pristine Cu(111), surface Cu atom (bonded to 9 Cu, and to N of the adsorbate; 0.1 Å above the adsorbate-free surface's top heavy atom; one of 2 alike) beside the adsorbed product of the step NH2* → NH* + H* (earlier: NH2 is adsorbed alone), θ = 1.14 nm⁻² | r2SCAN on r2SCAN+rVV10 geometries (remark: the product may have lower forms) | initial-state Bader charge of Cu (no core hole) 0.21 e | Bader charge on core-ionised Cu, counting the hole's positive charge 0.69 e